Simulation summary

matlockite-type BaHCl(001)/tetragonal AlInP2(100) [zincblende (110)] was studied in r2SCAN+rVV10, where its work of separation equals 0.34 J/m^2, its shortest nearest-neighbour distance across the interface equals 2.33 angstrom and its dipole-induced potential shift at the interface equals -0.99 eV. a-Ta0.6Si0.4O2.3 deposited on GaN was studied in DFT-r2SCAN (remark: a learned potential made the glass), where its dielectric layer mass density equals 5.042 g/cc and its high-frequency dielectric constant of the insulator equals 3.119. InAs/In0.6875Ga0.3125As on InAs(001) was studied in HSE06 + spin-orbit coupling, where its conduction band lineup (In0.6875Ga0.3125As measured from InAs) equals 0.009 eV, its valence band lineup (InAs measured from In0.6875Ga0.3125As) equals -0.104 eV, its calculated Eg(InAs) equals 0.300 eV and its calculated Eg(In0.6875Ga0.3125As) equals 0.205 eV. a C54 RuAl2(001)/cubic BP(110) junction was studied in r2SCAN+rVV10 with HSE06 band edges, where its valence band lineup (RuAl2 measured from BP) equals 1.09 eV and its conduction band lineup (RuAl2 measured from BP) equals -0.26 eV.